Task: estimate the rev-vdW-DF2 result for an ordered monolayer of the alcohol C18H38O (R-OH → RO* + H*, R = octadecyl, H* on a surface anion) on bare anatase TiO2(101) (2.58 molecules per nm², 1 per cell) (remark: this kind of calculation missed its lab check; protons moved, so the layer isn't quite the equation's product).
Answer: monolayer thickness (top atom of the uncoated surface to top atom of the molecules, excluding H) 11.4 Å

Task: estimate the rev-vdW-DF2 result for an ordered monolayer of the carboxylic acid C12H24O3 (R-COOH → RCOO* + H*, R = 11-hydroxyundecyl, H* on a surface anion) on bare α-Al2O3(0001) (2.56 molecules per nm², 1 per cell) (remark: this kind of calculation missed its lab check).
Answer: monolayer thickness (top atom of the uncoated surface to top atom of the molecules, excluding H) 9.7 Å

Task: estimate the rev-vdW-DF2 result for an ordered monolayer of the thiol C8H18S (R-SH → RS* + ½ H2, R = octyl) on clean Cu(100) (5.26 molecules per square nanometre, with 2 in the computational cell) (remark: this kind of calculation missed its lab check; without the metal adatoms that real thiolates bind).
Answer: monolayer thickness (top atom of the uncoated surface to top atom of the molecules, excluding H) 10.7 Å

Q: What does rev-vdW-DF2 give for an ordered monolayer of the alcohol C18H38O (R-OH → RO* + H*, R = octadecyl, H* on a surface anion) on bare monoclinic HfO2(001) (2.53 molecules per nm², 2 per cell) (remark: this kind of calculation missed its lab check)?
A: The monolayer thickness (top atom of the uncoated surface to top atom of the molecules, excluding H) is 11.1 Å.

Q: What does rev-vdW-DF2 give for an ordered monolayer of the sulfonic acid C12H26O3S (R-SO3H → RSO3* + ½ H2, R = dodecyl) on clean W(110) (4.04 molecules per square nanometre, with 2 in the computational cell) (remark: this kind of calculation missed its lab check)?
A: The monolayer thickness (top atom of the uncoated surface to top atom of the molecules, excluding H) is 14.2 Å.

Q: What does rev-vdW-DF2 give for an ordered monolayer of the phosphonic acid C11H25O4P (R-PO(OH)2 → RPO3H* + H*, R = 11-hydroxyundecyl, H* on a surface anion) on unfunctionalized Cu2O(111) (3.23 molecules per square nanometre, with 1 in the computational cell) (remark: this kind of calculation missed its lab check; a non-stoichiometric surface may be more stable; includes a rearrangement of the surface)?
A: The monolayer thickness (top atom of the uncoated surface to top atom of the molecules, excluding H) is 11.7 Å.

Q: What does rev-vdW-DF2 give for an ordered monolayer of the alkyne C10H18 (R-C≡CH → RCC* + ½ H2, R = octyl) on clean Mo(110) (3.58 molecules per square nanometre, with 1 in the computational cell) (remark: this kind of calculation missed its lab check)?
A: The monolayer thickness (top atom of the uncoated surface to top atom of the molecules, excluding H) is 8.6 Å.

Task: estimate the rev-vdW-DF2 result for an ordered monolayer of the phosphonic acid C10H6F17O3P (R-PO(OH)2 → RPO3* + H2, R = 1H,1H,2H,2H-perfluorodecyl) on bare TiN(100) (3.2 molecules per nm², 2 per cell) (remark: this kind of calculation missed its lab check).
Answer: monolayer thickness (top atom of the uncoated surface to top atom of the molecules, excluding H) 14.9 Å

Q: What does rev-vdW-DF2 give for an ordered monolayer of the thiol C10H5F17S (R-SH → RS* + ½ H2, R = 1H,1H,2H,2H-perfluorodecyl) on clean Ru(0001) (3.17 molecules per square nanometre, with 2 in the computational cell) (remark: this kind of calculation missed its lab check)?
A: The monolayer thickness (top atom of the uncoated surface to top atom of the molecules, excluding H) is 13.0 Å.